According to r2SCAN, CaSi3 in I4/mmm has a bulk modulus of 61 GPa.

According to r2SCAN, BaInSn4 in Immm has a unscreened plasma energy of free electrons of 4.39 eV, a least unscreened plasma energy over polarisations of 2.86 eV, a lowest plasmon of 11.69 eV, a plasmonic quality −ε1/ε2 at 633 nm of 0.50, a sunlight absorbed by an opaque piece of 31 % and a daylight through a 10 nm film of 19 %.